Computed values

crystal & symmetry & system & method & ionization potential [eV] \\
\hline
Ga$_2$SeS(0001) slab & P$\bar{3}$m1, trigonal & Se termination above Ga, from the bulk band edges & r2SCAN+rVV10 & 5.5 \\